DFT results

Zr2NbMo3 (space group R-3m) by r2SCAN meta-GGA -> density 8.331 g/cm³, mean distance to the nearest neighbour 2.851 Å, lattice constant a 5.378 Å, lattice constant c 13.45 Å, mean distance from the Zr site to its 16 nearest neighbours 3.210 Å